HSE gives a Si vacancy near the buried interface between amorphous SiO2 (top) and amorphous InGaZnO4 (bottom) (1.8 Å from interface 1 on the amorphous SiO2 side) (remark: one site in one model; one charge is only metastable; the defect moves or rebonds away from this site; includes a wider rearrangement of the stack; an unsure charge correction; this method missed its lab check) a -2/-3 CTL referenced to the VBM of amorphous InGaZnO4 of 3.51 eV.

TASK predicts that substitutional Si on an Al site with added H near the amorphous Al2O3/amorphous InGaZnO4 interface (0.9 Å from interface 1 on the amorphous Al2O3 side) (remark: one site in one model; one charge is only metastable; the passivant doesn't stay bonded at the defect; the same calculation in HSE06 missed its lab check) has a +2/+1 CTL referenced to the VBM of amorphous InGaZnO4 of 5.11 eV and a +2/0 CTL referenced to the VBM of amorphous InGaZnO4 of 2.89 eV.

r²SCAN predicts that substitutional C on an O site with added F near the amorphous HfO2/amorphous InGaZnO4 interface (0.9 Å from interface 1 on the amorphous InGaZnO4 side) (remark: one site in one model; one charge is only metastable; the glass itself may hold the carrier; includes a wider rearrangement of the stack; the same calculation in HSE06 missed its lab check) has a +2/+1 CTL referenced to the VBM of amorphous InGaZnO4 of 1.95 eV.